Task: estimate the DFT-r2SCAN result for Cr3NiP4 (chromium nickel phosphide) (space group Pm, monoclinic).
Answer: Cr–P nearest-neighbor distance 2.28 Å and Ni–P nearest-neighbor distance 2.31 Å

Task: estimate the DFT-r2SCAN result for ScHf4Zr4 (space group I4/mmm).
Answer: reflectance (λ = 450 nm) 49 %, reflectance (λ = 550 nm) 52 %, reflectance (λ = 633 nm) 58 % and reflectance (λ = 650 nm) 59 %

Task: estimate the DFT-r2SCAN result for CaGaAlS4 (space group Cmcm).
Answer: distance to the convex hull 54 meV per atom, E_coh per atom 4.33 eV per atom and mass per unit volume 2.76 g/cm³

Q: What does DFT-r2SCAN give for the La-Ti-Nb-Ir compound LaTiNbIr2 (space group I-4m2, tetragonal)?
A: The average Bader volume per La atom is 21.9 Å³, the average Bader volume per Ti atom is 10.8 Å³, the average Bader volume per Nb atom is 15.4 Å³ and the average Bader volume per Ir atom is 27.5 Å³.

Task: estimate the DFT-r2SCAN result for La4Sn2O (lanthanum tin oxide) (space group P2_1/m, monoclinic).
Answer: N(EF) including spin-orbit coupling 0.38 per eV per atom

Task: estimate the r2SCAN + SOC result for lonsdaleite Si.
Answer: valence-band spin splitting 0.00 meV, linear spin-splitting coefficient for holes 0.00 eV Å, spin splitting of the conduction band 0.00 meV and conduction-band spin-splitting coefficient α 0.00 eV Å

Task: estimate the DFT-r2SCAN result for the Ni-Cu-Au-Zn compound Ni2Cu2AuZn2 (space group C2/m, monoclinic).
Answer: bare intraband plasma frequency ħω_p 6.36 eV, minimum unscreened ħω_p over polarizations 6.21 eV, plasmonic FOM (−Re ε/Im ε) at 633 nm 0.28, percentage of solar radiation absorbed by an opaque slab 33 %, light transmittance τv of a 10 nm layer 24 % and spectral width of the hyperbolic regime 0.00 eV

Task: estimate the r2SCAN+U+rVV10 result for Fe2SnI8 (iron tin iodide) (space group C2/m, monoclinic).
Answer: absolute local spin moment on Fe including SOC 3.77 Bohr magnetons

Task: estimate the r2SCAN+U result for Ca2VO4 (calcium vanadium oxide) (space group P2_1/c, monoclinic).
Answer: formation energy per atom -3.0 eV per atom

Task: estimate the DFT-r2SCAN result for Y3Ga3Si2 (yttrium gallium silicide) (space group Cmcm, orthorhombic).
Answer: stiffness coefficient c11 150 GPa, stiffness coefficient c12 66.6 GPa, stiffness coefficient c13 71.2 GPa, stiffness coefficient c22 152 GPa, stiffness coefficient c23 18.8 GPa and stiffness coefficient c33 140 GPa

Q: What does DFT-r2SCAN give for ZnMn4S8 (zinc manganese sulfide) (space group R-3m, rhombohedral)?
A: The mean atomic volume is 19 Å3/atom.

Q: What does r2SCAN+U give for MgNi2O4 (magnesium nickel oxide) (space group P-1, triclinic)?
A: The mean atomic volume is 10 Å3/atom.